Simulation summary

[HSE06] Mg2BN2Br (C2/c): theoretical least direct gap = 5.10 eV, theoretical band gap with spin-orbit coupling = 4.62 eV, density = 3.00 g/cm³, energy above competing phases = 31 meV/atom; vs measured: Mg2BN2Br (monoclinic): density = 3.004 g/cm³ (powder, X-ray density)
[r2SCAN] W2BaO6 (C2/m, no. 12): lattice thermal conductivity along a at 300 K by the Boltzmann equation in r2SCAN = 6.61 W/(m K), lattice thermal conductivity along b at 300 K by the Boltzmann equation in r2SCAN = 5.91 W/(m K), lattice thermal conductivity along c at 300 K by the Boltzmann equation in r2SCAN = 2.82 W/(m K), free path beyond which half of the heat is carried at 300 K by the Boltzmann equation in r2SCAN = 19.2 nm, mean lattice thermal conductivity with one isotope of each element at 300 K by the Boltzmann equation in r2SCAN = 5.13 W/(m K), share of the heat-carrying phonons' scattering that is by four-phonon collisions at 300 K by the Boltzmann equation in r2SCAN = 7.0 %
[r2SCAN] cubic SnSrO3 (Pm-3m, no. 221), (210) facet: surface energy = 1.52 J/m2
[HSE06] BaCaGe (Pnma): complexity factor of the holes in HSE06 = 3.7, hole mass in HSE06, in the lightest direction = 0.74 mₑ, hole mass in HSE06, in the heaviest direction = 5.04 mₑ, least vertical distance from the holes' band to the next, near its edge, in HSE06 = 0.09 eV, assured complexity factor of the holes in HSE06 = 3.7, assured density-of-states mass of the holes in HSE06 = 2.75 mₑ
[r2SCAN] ordered Zr0.25Ti0.75N (Pm-3m, no. 221): energy of formation = -1.87 eV/atom
[r2SCAN] Zr5Si2As2 (Cmce, no. 64): density = 6.40 g/cm³, energy above competing phases = -31 meV/atom, cohesive energy = 5.97 eV/atom, states at Fermi level = 0.31 per eV per atom
[the bands' velocities (r2SCAN, with PBEsol's spin-orbit correction)] Hf6C (P-31m, no. 162): plasma energy in r2SCAN, with any correction for spin-orbit coupling = 2.25 eV
[r2SCAN] Pd4YCa3 (P4/mmm, no. 123): shear modulus = 28 GPa, Young's modulus = 74 GPa